Computed values

Within r2SCAN+rVV10, the reaction Al-O + H2O → Al-OH + H-O of one molecule with one Al-O bond in amorphous LaAlO3 (at one 1.78 Å bond picked as typical, with the attacked Al bonded to 4 O, and the leaving O to 2 Al and 1 La at angles of 114° and 122° to the bond) (remark: a learned potential made the glass; other bonds change too) is found to have a zero-point contribution to the precursor-state energy (referenced to the gas-phase molecule and pristine glass) of 0.14 eV and a zero-point contribution to the energy of reaction (referenced to the isolated molecule and pristine glass) of 0.11 eV.